Formula & Case & Theory & Remark & Binding energy of the Ta 4f7/2 photoemission line (zero at the Fermi level, calibrated using one measured line) [eV] \\
\hline
distorted form of the adsorbate-free c-TaN(100) surface & surface Ta atom (bonded to 5 N, and to 2 C of the adsorbate; 0.6 Å below the adsorbate-free surface's top heavy atom) beside intact adsorbed aniline, θ = 0.65 nm⁻² & r2SCAN ΔSCF on r2SCAN+rVV10 geometries & its lab check passed, but had no case like this; the thin slab distorts; the surface is metastable, as it has a lower form; the slab is probably too thin, so it may be 0.4 eV off; its calibration, in a metal, may not carry over & 23.83 \\